MACE-MPA-0 (machine-learned potential) predicts that Sc5ZrN6 (C2/m) has a bulk modulus of 205 GPa.
DFT (PBEsol) predicts that copper indium chromium sulfide (CuInCrS₄) (Imma, #74) has a density of states within about 0.4 eV of the Fermi energy of 0.560 states/eV per atom, a spin polarisation in the vicinity of the Fermi level of 52.21 % and a maximum local spin moment of 2.450 μ_B.
DFT-LDA predicts that a neutral In vacancy (next to 3 P and 1 Sb) in In2Ga4P3Sb3 (P3m1) (48-atom cell) (remark: doubtful) has a net spin magnetic moment per cell of 0.000 μ_B and a maximum local spin moment of 0.000 μ_B.
DFT-LDA predicts that intermetallic TaW₂ (P2₁/m, #11) has a density of states within about 0.4 eV of the Fermi energy of 0.429 states/eV per atom.
rVV10 gives a sheet of NbTi2Mo2S10 (Cm) (2 layers) a calculated E_gap of 0.00 eV.
HISS predicts that the (010) surface plane of intermetallic NbW₂Mo₃ (Cmmm, #65) (4.7 Å thick) has a density of states within about 0.2 eV of the Fermi energy of 1.266 states/eV per atom.
r2SCAN meta-GGA gives a Li-on-Zn substitution (site 3 of 4) in ordered Cd₀.₅Zn₀.₅Te (Cm, #8) (1/12 substitution) a lattice parameter a of 7.752 Å, a unit cell dimension b of 4.478 Å, a c of 29.52 Å, a mean dopant-site bond length (CN = 4) of 2.750 Å and a relative variation of the volume per atom of 0.146 %.
DFT (PBEsol) predicts that Li3Lu3SeS5 (Cm) has an ε_∞ (isotropic average) of 6.469 and a directionally averaged long-wavelength refractive index of 2.543.
r2SCAN+SOC predicts that AuBi (Fddd) (remark: doubtful) has a density of states within about 0.2 eV of the Fermi energy of 0.453 states/eV per atom.
r2SCAN meta-GGA gives ordered BaS₀.₂Se₀.₈ (Immm, #71) a ΔE_f of -2.40 eV atom⁻¹.
DFT (PBEsol) predicts that Ra substituting for Rb (next to 3 Cu, 4 K, 4 Rb and 3 Sb) in Rb3K2CuSb2 (R-3m) (1 in 12) has a calculated max. energy gap near E_F of 0.765 eV and a calculated gap between the highest occupied and lowest unoccupied levels of 0.000 eV.
MS1 gives the (101) surface of CaNiAgGe (P4/nmm) (11.0 Å film) a calculated E_gap of 0.00 eV.
DFT-LDA gives a neutral H interstitial in Y6ScGaN8 (R-3m) (48-atom cell, from the pure elements) (remark: doubtful: it includes the strain energy of another functional's geometry) a ΔE_f of -0.25 eV.
rev-vdW-DF2 gives neutral Mo on the Zr site (site 1 of 3) in zirconium titanium molybdenum carbide (Zr₃TiMoC₅) (Cm, #8) (supercell size: 30 atoms) a density of states within about 0.4 eV of the Fermi energy of 0.294 states/eV per atom.
PET-OMat-S (machine-learned potential) gives the (100) surface plane of intermetallic NiBi₄ (P4/nbm, #125) (9.7 Å thick) a surface energy per unit area of 0.39 J m⁻².
DFT (PBEsol) gives thallium iron chloride (Tl₃FeCl₅) (Fmmm, #69) a calculated max. energy gap near E_F of 1.292 eV and a calculated gap between the highest occupied and lowest unoccupied levels of 0.000 eV.
PET-OMat-S+D3(BJ) (machine-learned potential) gives VTe₂H (R3m, #160) a min. optical phonon freq. at Γ (imag. as negative) of 100.1 cm^-1.
HSE06 hybrid DFT gives a Si-on-Ga substitution in intermetallic WNi₆Ga (P4/mmm, #123) (1/4 substitution) a substitutional energy of -0.06 eV.
r2SCAN+D3(BJ)-ATM predicts that the (100) surface of Mg2ZnN2 (C2/m) (4.6 Å film) (remark: doubtful: the gap is so narrow that the bands may be crossed or inverted) has a calculated minimum vertical band gap of 0.446 eV.
HSE06 hybrid DFT gives an Y-on-In substitution in thortveitite-type In₂Si₂O₇ (1/8 substitution) a calculated max. energy gap near E_F of 4.940 eV and a calculated gap between the highest occupied and lowest unoccupied levels of 4.940 eV.
HSE06 hybrid DFT predicts that the (100) surface plane of intermetallic Mn₂Ga₅ (P4/mbm, #127) (13.0 Å thick) has a calculated E_gap of 0.00 eV.
HSE06 hybrid DFT predicts that intermetallic Cu₅Zn₄Sn (P4/mmm, #123) has a density of states within about 0.4 eV of the Fermi energy of 0.207 states/eV per atom.
MS2 predicts that scandium tin silicide (Sc₃Sn₄Si) (P-6, #174) has a density of states within about 0.4 eV of the Fermi energy of 0.587 states/eV per atom.
r2SCAN meta-GGA gives the (111) surface plane of intermetallic Ra₂Sn (Fm-3m, #225) (9.8 Å thick) a calculated minimum vertical band gap of 0.732 eV.
MACE-MPA-0 (machine-learned potential) gives a neutral native As interstitial in Ga₆NP₂As₃ (C2, #5) (36-atom supercell, elemental reference states) a ΔE_f of 1.88 eV.
mBEEF gives the (100) surface plane of strontium cobalt silicide (SrCoSi) (P4/nmm, #129) (9.7 Å thick) an electron work function of 3.21 eV.
EAM (force field) predicts that intermetallic Fe₅PtPdNi₃ (Amm2, #38) has a volume of 11.9 Å^3/atom.
DFT (PBEsol) predicts that a (100)-oriented slab of intermetallic VZnGa₂ (approximately 9 Å thick, with Mo on the outermost V sites) has a density of states within about 0.2 eV of the Fermi energy of 0.628 states/eV per atom, a spin polarisation in the vicinity of the Fermi level of 5.00 % and a maximum local spin moment of 0.430 μ_B.
DFT (PBEsol) predicts that neutral Pt on the Ru site (6-fold site) in intermetallic La₈Ru₃Pt₂ (P-1, #2) (supercell size: 26 atoms) has a density of states within about 0.4 eV of the Fermi energy of 0.746 states/eV per atom.
r2SCAN meta-GGA predicts that a neutral Ta-site vacancy in intermetallic Ta₂Pd (Fmmm, #69) (supercell size: 27 atoms) has an average outward displacement of the defect's nearest neighbors of -0.044 Å and a displacement d_max of the most displaced host atom of 0.133 Å.
rSCAN predicts that the (100) surface of AlB2As3 (I-4m2) (8.9 Å film) (remark: doubtful) has an electron work function of 4.82 eV.
DFT (PBEsol) predicts that a (001)-oriented slab of intermetallic WAl (approx. thickness: 12 Å, orientation: {100} (parent cubic basis), substitution: Cu for outermost Al) has a calculated E_gap of 0.00 eV.